Computed values

We ran r2SCAN+rVV10 on marcasite-type platinum dibismuthide and found that its N(EF) is 0.42 per eV per atom.

When Tl₄Ru₂OCl₁₀ (I4/mmm) is calculated with r2SCAN+rVV10, the ab-plane effective electron mass is 16 m_0 and the electron effective mass along the c axis is 17 m_0.